Calculated properties

Calculations on Tl2Cu3CrF12 (C2/m) with r2SCAN+U yield an energy of formation of -2.15 eV per atom. With r2SCAN meta-GGA, we obtain for La2Au3ZnSn4 (P-4m2) an energy of formation of -0.63 eV per atom. With r2SCAN meta-GGA, we obtain for Pr2(CN2)NBr (Cmmm) an energy of formation of -1.41 eV per atom. With r2SCAN meta-GGA, we obtain for ordered Fe3Ge0.5Si0.5 (P4/mmm) an energy of formation of -0.14 eV per atom.